DFT results

1. Sr2ErRuO6 (space group P21/c), temp. 600 K: r²SCAN phonon thermal conductivity (κ_ph) 1.9 W m-1 K-1, κ_lat without phonon-isotope scattering 1.9 W m-1 K-1, phonon thermal conductivity for a grain size of 100 nm 1.6 W m-1 K-1, lattice thermal diffusivity 0.64 mm²/s, C_V per unit volume 2.89 MJ/(m³ K), C_v-weighted anharmonic phonon linewidth as % of frequency 6.1
2. LaRhAs (space group I41md): r²SCAN phonon energy at 50% accumulation of the 77 K electrical resistivity 10 meV